Calculated properties

1. tetragonal germania (GeO₂) [P4₂/mnm, No. 136], Ag interstitial migration, rutile, +1 charge state: r2SCAN migration barrier Em in the [0 0 1] direction 0.16 eV, upper limit on E_mig for 3D diffusion 1.57 eV
2. tetragonal LaCu₂O₄ [I4₁/a, No. 88], (211) facet, Cu-terminated, with O beneath: r2SCAN work function 4.53 eV
3. monoclinic SrSn(PO₄)₂ [C2/c, No. 15], Li on the Sr site, defect formation energy minimized over growth conditions: r2SCAN with HSE06 band edges (remark: further charges may be stable) midgap formation energy 0.68 eV
4. LaₓY₁₋ₓNbO₄ (x = 0.1) [C2/c, No. 15], configurationally random alloy: r2SCAN ΔE_mix 3.9 meV per atom, regular-solution coefficient of the mixing energy 0.259 eV per shared site, ρ_calc 5.57 g cm⁻³, relative volume deviation from Vegard's law 0.0 %